monoclinic gallium oxide, Fe(Ga) defect, charge +1, spin 2, on the Ga site with 6 O at a mean 2.00 Å, about C1 symmetry, nucleus: Fe with 6 O at 1.84 to 2.16 Å, part of the defect and with the most spin by HSE06 (remark: the ground state is unsure) => N↑ − N↓ in the atom's Voronoi cell 3.642 electrons, s contribution to the site's PAW-sphere spin magnetisation 0.017 electrons, p contribution to the site's PAW-sphere spin magnetisation 0.028 electrons, d-orbital spin population in the atom's PAW sphere 3.572 electrons
InGaZnO4 in a low-density amorphous state at 4.75 g/cm³, O vacancy holding one H (charge 0; as H on metal; the missing O was bonded to 2 In and 1 Ga; nearest metals Ga at 1.8 Å, In at 2.0 Å, In at 3.0 Å, Zn at 3.1 Å and In at 3.8 Å) by LAK on r2SCAN geometries (remark: not checked against measurements; a learned potential made the glass; this form is never the stable one in HSE06) => In, Ga and H hyperfine-induced ESR width (SD of the full spectrum about its centre) 691.9 mT, standard deviation of the complete electron paramagnetic resonance line shape from hyperfine coupling to all indium, gallium and hydrogen nuclei but the single largest contributor 3.3 mT, PR_spin (fraction of cell, ≈170 atoms) 0.021